{"compound": "clean (110) surface of tungsten", "system": "reaction C2H5S2* → C2H5S* + S* at a full inhibitor layer of 1,2-ethanedithiol (bound by ethanedithiol → C2H5S2* + ½ H2; 3.4 per nm²), 1.48 nm² supercell", "method": "transition-state theory on rev-vdW-DF2//r2SCAN+rVV10", "remark": "r2SCAN+rVV10 missed its lab check on layers' densities and losses; the products may lie far above their lowest places; with estimated vibrations", "log10 of the reverse rate constant in s⁻¹ at 250 °C": 4.0}
{"compound": "clean (111) surface of copper", "system": "reaction Ru(tmm)(CO)3 → Ru(tmm)(CO)2* + CO* (Ru(tmm)(CO)3 = tricarbonyl(trimethylenemethane)ruthenium) at a full inhibitor layer of hexafluoroacetylacetone (enol) (bound by Hhfac → C5HO2F6* + ½ H2; 2.7 per nm²), 1.48 nm² surface unit cell, gas-phase pressure of 10 Pa", "method": "transition-state theory on rev-vdW-DF2//r2SCAN+rVV10", "remark": "not checked against measurements; a higher saddle may lie on the way; a product has no bond to the surface, and might desorb; from a constrained structure, not a true saddle; the inhibitors move aside, over an unknown barrier; with estimated vibrations", "log10 of the reverse rate constant in s⁻¹ at 250 °C": 1.7}